Simulation summary

Within PBEsol, Ba2Pd4AuBi3 (space group P-4m2) (remark: without LO-TO splitting) is found to have an ω_max(Γ) of 156 cm^-1.
Ru2Cu4Al5In3 (space group C2) was studied in PET-OMat-S (machine-learned potential) (remark: without LO-TO splitting), where its ω_max(Γ) equals 382 cm^-1.